Calculated properties

Within r2SCAN meta-GGA, Ta4Ru3RhGa2Al2 (Imm2) (remark: doubtful: the cell and its end members may not have kept one structure) is found to have an energy relative to the composition-weighted average of Ta$_{2}$Rh$_{2}$GaAl and Ta$_{2}$Ru$_{2}$GaAl in their P$\bar{6}$m2 forms of -11.50 meV/atom.